Calculated properties

crystal  space group  theory  lowest optical phonon at the zone centre (negative if imaginary) [cm⁻¹]
MgTaAg6  P4/mmm  EAM (force field)  74.94
Y3ScGa4  Im-3m  PET-OMAD-S (machine-learned potential)  44.72
ordered Mg0.5Zn1.5PbTe3  Pmm2  PBEsol  -26.29
V10Os  C2/m  MACE-MPA-0 (machine-learned potential)  142.7
CdBe2HgSe4  I-42m  PET-OMat-S (machine-learned potential)  51.59
Pd2Sn3  P6_3/mmc  PBEsol  43.73
Na2CdSnCl6  R3  PET-OMat-S (machine-learned potential)  67.06
BeSiP2  Amm2  PBEsol  121.8
HfSc2Cu  P4/mmm  PBEsol  105.5
CF2OS  P2_1/c  HSE06+D3(BJ)  25.85
ordered ScTe0.5Se0.5  P4/mmm  PET-OMAD-S (machine-learned potential)  48.41
NiCu9  Cm  MACE-MPA-0 (machine-learned potential)  94.80
ScZr4TiGe4  P4/m  PBEsol  117.2
FeCoPt  P6_3/mmc  MACE-MPA-0 (machine-learned potential)  76.30
Co3PtGe4  C2/m  PBEsol  35.02
RhCo3Ag  R3m  MACE-MPA-0 (machine-learned potential)  56.70